Simulation summary

Crystal & Symmetry & Method & Bulk modulus B [GPa] \\
\hline
hexagonal Ni5Ta & P-62m & DFT (PBEsol) & 241 \\
CuAgHgSiSeTe3 & P1 & DFT (PBEsol) & 52 \\